{"formula": "non-crystalline SiO₂ with 4.1 surface OH groups per square nanometer", "case": "reaction OH* + MeSH → SMe* + H2O (MeSH = methanethiol), surface cell area 1.45 nm²", "xc": "rev-vdW-DF2//r2SCAN+rVV10", "remark": "r2SCAN+rVV10 missed its lab check on barriers; one patch of a glass that a learned potential made; the reference surface relaxed to a lower form; the slab has a lower form", "transition-state energy (relative to the separated reactants) [eV]": 1.04}
{"formula": "non-crystalline HfO₂ with 6.7 surface OH groups per square nanometer", "case": "reaction O-H* + Hf(NEtMe)4 → O-Hf(NEtMe)3* + HNEtMe (Hf(NEtMe)4 = tetrakis(ethylmethylamido)hafnium) at a full inhibitor layer of butylphosphonic acid (bound by BuPO3H2 + OH* → PC4H10O3* + H2O; 3.3 per nm²), less one molecule per cell,, surface cell area 1.19 nm²", "xc": "HSE06-D3(BJ)//r2SCAN+rVV10", "remark": "not checked against measurements; one patch of a glass that a learned potential made", "transition-state energy (relative to the separated reactants) [eV]": -1.06, "activation barrier (from the adsorbed state) [eV]": 0.36, "shift of the transition-state energy by the inhibitor (inhibited less uninhibited surface, each at its best site) [eV]": 1.13, "reaction energy (from the separated reactants to the adsorbed products) [eV]": -1.21, "reaction energy (from the separated reactants to the separated products) [eV]": -1.65}
{"formula": "pristine TiN(100)", "case": "reaction [C4H7O]* + HfCl4 → Cl* + [C4H7O]HfCl3* at a full inhibitor layer of butanal (bound by butanal → C4H7O* + ½ H2; 5.6 per nm²), less one molecule per cell,, surface cell area 1.78 nm²", "xc": "r2SCAN+rVV10", "remark": "not checked against measurements; from a constrained structure, not a true saddle; the top may be a constrained point on the way into the layer", "transition-state energy (relative to the separated reactants) [eV]": -0.32}
{"formula": "bare Ru(0001) slab", "case": "reaction Ta(NMe2)5 → Ta(NMe2)4* + NMe2* (Ta(NMe2)5 = pentakis(dimethylamido)tantalum) at a full inhibitor layer of butanethiol (bound by BuSH → C4H9S* + ½ H2; 5.7 per nm²), less one molecule per cell,, surface cell area 1.57 nm²", "xc": "optB88-vdW//r2SCAN+rVV10", "remark": "not checked against measurements; from a constrained structure, not a true saddle", "transition-state energy (relative to the separated reactants) [eV]": 5.36, "activation barrier (from the adsorbed state) [eV]": 6.33, "shift of the transition-state energy by the inhibitor (inhibited less uninhibited surface, each at its best site) [eV]": 6.91}
{"formula": "non-crystalline Al₂O₃ with 7.2 surface OH groups per square nanometer", "case": "reaction O-H* + HfCl4 → O-HfCl3* + HCl at a full inhibitor layer of aniline (bound by aniline + OH* → C6H6N* + H2O; 4.5 per nm²), less one molecule per cell,, surface cell area 1.11 nm²", "xc": "rev-vdW-DF2//r2SCAN+rVV10", "remark": "not checked against measurements; a higher saddle may lie on the way; from a constrained structure, not a true saddle; one patch of a glass that a learned potential made; the slab has a lower form", "transition-state energy (relative to the separated reactants) [eV]": -0.14, "activation barrier (from the adsorbed state) [eV]": 0.96, "shift of the transition-state energy by the inhibitor (inhibited less uninhibited surface, each at its best site) [eV]": 1.18}
{"formula": "amorphous Si₃N₄, surface groups: 4.3 NH₂/nm² + 4.3 NH/nm²", "case": "reaction Ru(tmm)(CO)3 → Ru(tmm)(CO)2* + CO (Ru(tmm)(CO)3 = tricarbonyl(trimethylenemethane)ruthenium) at a full inhibitor layer of 2,2,6,6-tetramethyl-3,5-heptanedione (enol) (bound by Hthd + NH2* → C11H19O2* + NH3; 1.7 per nm²), surface cell area 1.16 nm²", "xc": "rev-vdW-DF2//r2SCAN+rVV10", "remark": "not checked against measurements; from a constrained structure, not a true saddle; its edge-sharing tetrahedra may be unusually reactive; one patch of a glass that a learned potential made; the slab has a lower form", "transition-state energy (relative to the separated reactants) [eV]": 4.85, "activation barrier (from the adsorbed state) [eV]": 5.30, "shift of the transition-state energy by the inhibitor (inhibited less uninhibited surface, each at its best site) [eV]": 3.87}
{"formula": "bare Cu(111) slab", "case": "reaction RuO4 → RuO3* + O* at a full inhibitor layer of 1,2,4-triazole (bound by triazole → C2H2N3* + ½ H2; 5.4 per nm²), less one molecule per cell,, surface cell area 1.48 nm²", "xc": "optB88-vdW//r2SCAN+rVV10", "remark": "not checked against measurements; an unconfirmed saddle; the inhibitors move aside, over an unknown barrier", "transition-state energy (relative to the separated reactants) [eV]": -1.39, "activation barrier (from the adsorbed state) [eV]": 1.07, "shift of the transition-state energy by the inhibitor (inhibited less uninhibited surface, each at its best site) [eV]": 0.50}
{"formula": "bare W(110) slab", "case": "reaction Mo(NtBu)2(NMe2)2 → Mo(NtBu)2(NMe2)* + NMe2* (Mo(NtBu)2(NMe2)2 = bis(tert-butylimido)bis(dimethylamido)molybdenum) at a full inhibitor layer of pyridine (bound by pyridine → C5H4N* + ½ H2; 4.7 per nm²), less one molecule per cell,, surface cell area 1.48 nm²", "xc": "r2SCAN+rVV10", "remark": "not checked against measurements; from a constrained structure, not a true saddle", "transition-state energy (relative to the separated reactants) [eV]": 1.86, "activation barrier (from the adsorbed state) [eV]": 3.08, "shift of the transition-state energy by the inhibitor (inhibited less uninhibited surface, each at its best site) [eV]": 7.30}
{"formula": "bare Mo(110) slab", "case": "reaction MoO2(acac)2 → C10H13MoO6* + H* (by C-H scission; MoO2(acac)2 = bis(acetylacetonato)dioxomolybdenum) at a full inhibitor layer of (dimethylamino)trimethylsilane (bound by SiMe3(NMe2) → SiC5H14N* + ½ H2; 2.0 per nm²), surface cell area 1.54 nm²", "xc": "r2SCAN+rVV10", "remark": "not checked against measurements; a higher saddle may lie on the way; an unconfirmed saddle; the inhibitors move aside, over an unknown barrier", "transition-state energy (relative to the separated reactants) [eV]": -3.23, "activation barrier (from the adsorbed state) [eV]": 0.47, "shift of the transition-state energy by the inhibitor (inhibited less uninhibited surface, each at its best site) [eV]": 3.31}
{"formula": "borosilicate glass with four B to 15 Si (modelled as Si30B8O72)", "case": "reaction Si-O + HF → Si-F + H-O of one molecule with one Si-O bond, at one 1.61 Å bond picked as typical, with the attacked Si bonded to 4 O, and the leaving O to 2 Si at an angle of 148° to the bond", "xc": "rev-vdW-DF2 on r2SCAN+rVV10 geometries", "remark": "barely checked against measurements; the glass is a bond-switching model; probably about 0.2 eV too low, to judge by coupled cluster on molecules", "transition-state energy (relative to the free gas and the empty glass) [eV]": 0.95, "activation barrier (from the molecule's lowest state beside the bond) [eV]": 1.34}
{"formula": "amorphous Si₂N₂O functionalized with NH₂ at 1.7/nm², OH at 3.4/nm² and NH at 3.4/nm²", "case": "reaction O-H* + HfCl4 → O-HfCl3* + HCl, surface cell area 1.18 nm²", "xc": "optB88-vdW//r2SCAN+rVV10", "remark": "r2SCAN+rVV10 missed its lab check on barriers; its edge-sharing tetrahedra may be unusually reactive; one patch of a glass that a learned potential made; the saddle may be that of another motion; the slab has a lower form", "transition-state energy (relative to the separated reactants) [eV]": -0.97}
{"formula": "non-crystalline TiO₂ with 4.1 surface OH groups per square nanometer", "case": "reaction O-H* + MoO2Cl2 → O-MoO2Cl* + HCl at a full inhibitor layer of butanethiol (bound by BuSH + OH* → C4H9S* + H2O; 2.7 per nm²), surface cell area 1.46 nm²", "xc": "rev-vdW-DF2//r2SCAN+rVV10", "remark": "not checked against measurements; an unconfirmed saddle; one patch of a glass that a learned potential made", "transition-state energy (relative to the separated reactants) [eV]": -0.46, "activation barrier (from the adsorbed state) [eV]": 0.67, "shift of the transition-state energy by the inhibitor (inhibited less uninhibited surface, each at its best site) [eV]": 0.16}